Computed values

compound, case, method, remark, result
the reaction AlCpCl* → Al(Cp)* + Cl* on Al-terminated Al3Ti(110), -, RPBE//rev-vdW-DF2, -, energy barrier for the surface reaction from the adsorbed initial state 0.17 eV
elementary step CH3CH2CH2* + * → CH3CH2CH* + H* on Ru(10-15), -, RPBE//rev-vdW-DF2, -, energy barrier for the surface reaction from the adsorbed initial state 0.47 eV
the reaction SiHBr* → SiBr* + H* on Si-terminated hexagonal MoSi2(10-11), -, optB88-vdW//rev-vdW-DF2, the same calculation in rev-vdW-DF2 missed its lab check, energy barrier for the surface reaction from the adsorbed initial state 0.19 eV
Al/Ni-terminated NiAl(110): AlH3(N(CH3)3)* -> AlH2(N(CH3)3)* + H*, -, rev-vdW-DF2, this method missed its lab check, energy barrier for the surface reaction from the adsorbed initial state 0.10 eV; TS energy vs. gas-phase reactant -1.85 eV
decomposition of adsorbed CNH2 to adsorbed CNH and adsorbed H on the nitrogen-terminated (10-11) face of ε-TaN, -, r2SCAN+rVV10//rev-vdW-DF2, the same calculation in rev-vdW-DF2 missed its lab check, energy barrier for the surface reaction from the adsorbed initial state 1.12 eV
surface reaction CH2NC_ads → CH2_ads + CN_ads at the Ni/Si-terminated (111) surface of NiSi, -, RPBE//rev-vdW-DF2, the surface itself rearranges, energy barrier for the surface reaction from the adsorbed initial state 1.52 eV
SiBrCl2* → SiCl2* + Br* on the Si-terminated Mo5Si3(110) surface, -, RPBE//rev-vdW-DF2, -, energy barrier for the surface reaction from the adsorbed initial state 0.08 eV
the reaction CH3CHCH2* → CH3CHCH* + H* on Si-terminated tetragonal WSi2(112), -, r2SCAN+rVV10//rev-vdW-DF2, the same calculation in rev-vdW-DF2 missed its lab check, energy barrier for the surface reaction from the adsorbed initial state 1.22 eV; TS energy vs. gas-phase reactant -0.32 eV
the reaction C2H2* → 2 CH* on Mo(110), -, rev-vdW-DF2, this method missed its lab check, energy barrier for the surface reaction from the adsorbed initial state 1.07 eV; TS energy vs. gas-phase reactant -3.06 eV
"SiH3Br(ads) → SiH2Br(ads) + H(ads) on TiSi(210) (Si termination, b < c < a setting)", -, r2SCAN+rVV10//rev-vdW-DF2, the same calculation in rev-vdW-DF2 missed its lab check; it probably has a faster way to split, energy barrier for the surface reaction from the adsorbed initial state 0.23 eV; TS energy vs. gas-phase reactant -1.41 eV
scission of surface-bound CHCHO into surface-bound HCO and CH on Ir(211), -, rev-vdW-DF2, this method missed its lab check, energy barrier for the surface reaction from the adsorbed initial state 0.98 eV
the reaction RuO3(OH)* → RuO4* + H* on Ru/Si-terminated CsCl-type RuSi(110), -, optB88-vdW//rev-vdW-DF2, the same calculation in rev-vdW-DF2 missed its lab check, energy barrier for the surface reaction from the adsorbed initial state 1.50 eV
the reaction Rh(CH3C(O)CHC(CH2)O)* → Rh* + CH3C(O)CHC(CH2)O* on Si-terminated MnP-type RhSi(011) (axes b < a < c), -, optB88-vdW//rev-vdW-DF2, the same calculation in rev-vdW-DF2 missed its lab check, energy barrier for the surface reaction from the adsorbed initial state 1.02 eV
fragmentation of surface-bound Mo(HCl)(NH)Cl2 into surface-bound Mo(NH)Cl2 and HCl on the (001) face of beta-Mo2N terminated by molybdenum and nitrogen, -, RPBE//rev-vdW-DF2, -, energy barrier for the surface reaction from the adsorbed initial state 0.01 eV
the reaction PH2* → PH* + H* on Al-terminated RuAl(100), -, RPBE//rev-vdW-DF2, the saddle has no imaginary mode on a rigid slab, energy barrier for the surface reaction from the adsorbed initial state 0.61 eV
elementary step Hf(NH)Cl* → Hf(NH)* + Cl* at the Hf/N-terminated (100) surface of HfN, -, optB88-vdW//rev-vdW-DF2, the same calculation in rev-vdW-DF2 missed its lab check; the program warned about an electronic state, energy barrier for the surface reaction from the adsorbed initial state 0.96 eV
elementary step TiHF* → TiH* + F* at the N/Ti-terminated (100) surface of TiN, -, optB88-vdW//rev-vdW-DF2, the same calculation in rev-vdW-DF2 missed its lab check, energy barrier for the surface reaction from the adsorbed initial state 1.65 eV
CH3N(CH3)CH2CHN(CH2)CH3* → CH3N(CH3)CH2CN(CH2)CH3* + H* on the Si-terminated NiSi2(111) surface, -, rev-vdW-DF2, this method missed its lab check, energy barrier for the surface reaction from the adsorbed initial state 1.01 eV
reaction Al(CH3CH(CH2)CH3)2(N(CH3)2)* → Al(CH3CH(CH2)CH3)(N(CH3)2)* + CH3CH(CH2)CH3* on Al/Sc-terminated Al3Sc(111), -, RPBE//rev-vdW-DF2, -, energy barrier for the surface reaction from the adsorbed initial state 0.55 eV; TS energy vs. gas-phase reactant 0.50 eV
reaction vtms* → Si(CH3)2(CHCH2)* + CH3* on Al-terminated θ-CuAl2(001), "vtms: vinyltrimethylsilane, SiC5H12", r2SCAN+rVV10//rev-vdW-DF2, the same calculation in rev-vdW-DF2 missed its lab check, energy barrier for the surface reaction from the adsorbed initial state 1.94 eV; TS energy vs. gas-phase reactant 0.24 eV
surface reaction BH2N(C(CH3)(NCH(CH3)2))(CH(CH3)2)(ads) → iPr-amd(ads) + BH2(ads) on Co(0001), "iPr-amd: N,N'-diisopropylacetamidinate", RPBE//rev-vdW-DF2, "the reactant is unbound in this method, so this means little", energy barrier for the surface reaction from the adsorbed initial state 1.03 eV
reaction Pt(MeCp)(CH3)3* → Pt(CH3)3* + (MeCp)* on Si-terminated PtSi(011) (axes b < a < c), -, r2SCAN+rVV10//rev-vdW-DF2, the same calculation in rev-vdW-DF2 missed its lab check; further bonds break past the saddle, energy barrier for the surface reaction from the adsorbed initial state 0.76 eV; TS energy vs. gas-phase reactant -0.49 eV
"SiFI2* -> SiI2* + F* on IrSi(011) with Si termination, in the b < a < c setting", -, r2SCAN+rVV10//rev-vdW-DF2, the same calculation in rev-vdW-DF2 missed its lab check, energy barrier for the surface reaction from the adsorbed initial state 0.49 eV
CH3NCH* → CH3N* + CH* on the Si-terminated ZrSi2(021) surface (c < a < b), -, r2SCAN+rVV10//rev-vdW-DF2, the same calculation in rev-vdW-DF2 missed its lab check, energy barrier for the surface reaction from the adsorbed initial state 1.01 eV